First-principles data

Task: estimate the DFT (r2SCAN) result for Al1 Ge2 Nd1 O7 (P2_1/c, no. 14) (at 300 kelvin).
Answer: phonon frequency below which 50% of the heat is carried for a grain size of 100 nm 70 cm^-1 and phonon frequency below which 90% of the heat is carried for a grain size of 100 nm 183 cm^-1

Q: What does r2SCAN+U give for La2NiPtO6 (P21/c) (at 300 K)?
A: The phonon frequency below which 50% of the heat is carried for a grain size of 100 nm is 63 cm^-1 and the phonon frequency below which 90% of the heat is carried for a grain size of 100 nm is 163 cm^-1.

Task: estimate the r2SCAN+rVV10 result for PdPS (Pbcn) (at 600 K).
Answer: phonon frequency below which 50% of the heat is carried for a grain size of 100 nm 72 cm^-1 and phonon frequency below which 90% of the heat is carried for a grain size of 100 nm 151 cm^-1

Task: estimate the DFT (r2SCAN) result for O2 Se1 Sm2 (P-3m1, no. 164) (at 600 kelvin).
Answer: phonon frequency below which 50% of the heat is carried for a grain size of 100 nm 88 cm^-1 and phonon frequency below which 90% of the heat is carried for a grain size of 100 nm 143 cm^-1

Q: What does r2SCAN+rVV10 give for Ag1 Cu1 In2 Te4 (I-4, no. 82) (at 300 kelvin)?
A: The phonon frequency below which 50% of the heat is carried for a grain size of 100 nm is 32 cm^-1 and the phonon frequency below which 90% of the heat is carried for a grain size of 100 nm is 77 cm^-1.

Q: What does r2SCAN+rVV10 give for SrP (P-62m) (at 300 K)?
A: The phonon frequency below which 50% of the heat is carried for a grain size of 100 nm is 75 cm^-1 and the phonon frequency below which 90% of the heat is carried for a grain size of 100 nm is 149 cm^-1.

Q: What does r2SCAN+rVV10 give for Si2Se (Cmcm) (at 300 K)?
A: The phonon frequency below which 50% of the heat is carried for a grain size of 100 nm is 110 cm^-1 and the phonon frequency below which 90% of the heat is carried for a grain size of 100 nm is 235 cm^-1.

Q: What does DFT (r2SCAN) give for Al1 La3 Mn1 S7 (P6_3, no. 173) (at 300 kelvin)?
A: The phonon frequency below which 50% of the heat is carried for a grain size of 100 nm is 42 cm^-1 and the phonon frequency below which 90% of the heat is carried for a grain size of 100 nm is 133 cm^-1.

Q: What does r2SCAN+rVV10 give for HfSnO3 (R-3) (at 300 K)?
A: The phonon frequency below which 50% of the heat is carried for a grain size of 100 nm is 55 cm^-1 and the phonon frequency below which 90% of the heat is carried for a grain size of 100 nm is 131 cm^-1.

Task: estimate the DFT (r2SCAN) result for LaAgMo2O8 (I-4) (at 300 K).
Answer: phonon frequency below which 50% of the heat is carried for a grain size of 100 nm 54 cm^-1 and phonon frequency below which 90% of the heat is carried for a grain size of 100 nm 328 cm^-1

Task: estimate the r2SCAN+rVV10 result for In1 P1 S1 Se3 (P1, no. 1) (at 300 kelvin).
Answer: phonon frequency below which 50% of the heat is carried for a grain size of 100 nm 36 cm^-1 and phonon frequency below which 90% of the heat is carried for a grain size of 100 nm 63 cm^-1

Task: estimate the DFT (r2SCAN) result for wurtz-stannite Li2CdGeO4 (at 600 kelvin).
Answer: phonon frequency below which 50% of the heat is carried for a grain size of 100 nm 61 cm^-1 and phonon frequency below which 90% of the heat is carried for a grain size of 100 nm 241 cm^-1

Task: estimate the r2SCAN+U result for TbCoO3 (Pnma) (at 600 K).
Answer: phonon frequency below which 50% of the heat is carried for a grain size of 100 nm 79 cm^-1 and phonon frequency below which 90% of the heat is carried for a grain size of 100 nm 308 cm^-1

Task: estimate the r2SCAN+rVV10 result for Ba1 F12 Sb2 (P-1, no. 2) (at 300 kelvin).
Answer: phonon frequency below which 50% of the heat is carried for a grain size of 100 nm 47 cm^-1 and phonon frequency below which 90% of the heat is carried for a grain size of 100 nm 275 cm^-1

Q: What does r2SCAN+rVV10 give for As6 Sn2 Sr5 (Pbam, no. 55) (at 600 kelvin)?
A: The phonon frequency below which 50% of the heat is carried for a grain size of 100 nm is 46 cm^-1 and the phonon frequency below which 90% of the heat is carried for a grain size of 100 nm is 106 cm^-1.

Task: estimate the r2SCAN+U result for F9 Ni2 Ra2 Rb1 (R3m, no. 160) (at 300 kelvin).
Answer: phonon frequency below which 50% of the heat is carried for a grain size of 100 nm 42 cm^-1 and phonon frequency below which 90% of the heat is carried for a grain size of 100 nm 195 cm^-1

Q: What does r2SCAN+U give for Ga1 Mg1 O4 V1 (P4_122, no. 91) (at 600 kelvin)?
A: The phonon frequency below which 50% of the heat is carried for a grain size of 100 nm is 111 cm^-1 and the phonon frequency below which 90% of the heat is carried for a grain size of 100 nm is 252 cm^-1.

Task: estimate the DFT (r2SCAN) result for Na4Al3Si3O12 (P-43n) (at 300 K).
Answer: phonon frequency below which 50% of the heat is carried for a grain size of 100 nm 58 cm^-1 and phonon frequency below which 90% of the heat is carried for a grain size of 100 nm 276 cm^-1

Task: estimate the DFT (r2SCAN) result for ThNiSn (F-43m) (at 300 K).
Answer: phonon frequency below which 50% of the heat is carried for a grain size of 100 nm 71 cm^-1 and phonon frequency below which 90% of the heat is carried for a grain size of 100 nm 109 cm^-1

Task: estimate the DFT (r2SCAN) result for SrMgAsF (P4/nmm) (at 600 K).
Answer: phonon frequency below which 50% of the heat is carried for a grain size of 100 nm 84 cm^-1 and phonon frequency below which 90% of the heat is carried for a grain size of 100 nm 260 cm^-1

Q: What does DFT (r2SCAN) give for Nd1 O1 P1 Zn1 (R-3m, no. 166) (at 600 kelvin)?
A: The phonon frequency below which 50% of the heat is carried for a grain size of 100 nm is 74 cm^-1 and the phonon frequency below which 90% of the heat is carried for a grain size of 100 nm is 138 cm^-1.

Task: estimate the DFT (r2SCAN) result for Sr3Pt2O6 (C2/c) (at 600 K).
Answer: phonon frequency below which 50% of the heat is carried for a grain size of 100 nm 64 cm^-1 and phonon frequency below which 90% of the heat is carried for a grain size of 100 nm 208 cm^-1

Task: estimate the DFT (r2SCAN) result for F2 O1 Se1 Tb2 (P6_3/m, no. 176) (at 300 kelvin).
Answer: phonon frequency below which 50% of the heat is carried for a grain size of 100 nm 68 cm^-1 and phonon frequency below which 90% of the heat is carried for a grain size of 100 nm 148 cm^-1

Task: estimate the r2SCAN+rVV10 result for Mo1 S1 Se1 (P-3m1, no. 164) (at 600 kelvin).
Answer: phonon frequency below which 50% of the heat is carried for a grain size of 100 nm 97 cm^-1 and phonon frequency below which 90% of the heat is carried for a grain size of 100 nm 155 cm^-1

Q: What does r2SCAN+U give for Ni1 O8 P2 Sr1 Zn1 (P-1, no. 2) (at 300 kelvin)?
A: The phonon frequency below which 50% of the heat is carried for a grain size of 100 nm is 63 cm^-1 and the phonon frequency below which 90% of the heat is carried for a grain size of 100 nm is 160 cm^-1.

Q: What does r2SCAN+rVV10 give for CsAuO (I4/mmm) (at 300 K)?
A: The phonon frequency below which 50% of the heat is carried for a grain size of 100 nm is 32 cm^-1 and the phonon frequency below which 90% of the heat is carried for a grain size of 100 nm is 66 cm^-1.

Q: What does DFT (r2SCAN) give for double perovskite Ba2ScSbO6 (at 600 kelvin)?
A: The phonon frequency below which 50% of the heat is carried for a grain size of 100 nm is 90 cm^-1 and the phonon frequency below which 90% of the heat is carried for a grain size of 100 nm is 310 cm^-1.

Task: estimate the r2SCAN+rVV10 result for antifluorite Na2Se (Fm-3m, no. 225) (at 300 kelvin).
Answer: phonon frequency below which 50% of the heat is carried for a grain size of 100 nm 82 cm^-1 and phonon frequency below which 90% of the heat is carried for a grain size of 100 nm 165 cm^-1

Q: What does r2SCAN+U give for Cr2 O4 Si1 (Fddd, no. 70) (at 600 kelvin)?
A: The phonon frequency below which 50% of the heat is carried for a grain size of 100 nm is 109 cm^-1 and the phonon frequency below which 90% of the heat is carried for a grain size of 100 nm is 252 cm^-1.

Q: What does DFT (r2SCAN) give for Fe1 O8 Pt3 (P6_3mc, no. 186) (at 600 kelvin)?
A: The phonon frequency below which 50% of the heat is carried for a grain size of 100 nm is 76 cm^-1 and the phonon frequency below which 90% of the heat is carried for a grain size of 100 nm is 170 cm^-1.

Q: What does DFT (r2SCAN) give for Zn2GaO2N (Cmc21) (at 600 K)?
A: The phonon frequency below which 50% of the heat is carried for a grain size of 100 nm is 91 cm^-1 and the phonon frequency below which 90% of the heat is carried for a grain size of 100 nm is 189 cm^-1.

Q: What does DFT (r2SCAN) give for As2 Ba1 O8 Zn2 (R-3, no. 148) (at 600 kelvin)?
A: The phonon frequency below which 50% of the heat is carried for a grain size of 100 nm is 54 cm^-1 and the phonon frequency below which 90% of the heat is carried for a grain size of 100 nm is 245 cm^-1.